Compound & Space group & Case & Method & Electron affinity [eV] \\
\hline
orthorhombic TlBr & - & 2D sheet, thickness of 2 layers & hybrid DFT (HSE06) & 2.35 \\
ScSe$_{2}$ & - & neutral $\mathrm{V_{Se}}$ center (3-fold site) in a sheet, 36-atom supercell & r2SCAN+D3(BJ) & 4.36 \\
(100)-oriented GaAl$_{4}$P$_{4}$As surface & Imm2, orthorhombic & film thickness 7.8 Å & DFT-LDA & 4.47 \\
Na2CdSnS4 & I-4 & (100) surface, 16.1 Å film & DFT (PBEsol) & 4.16 \\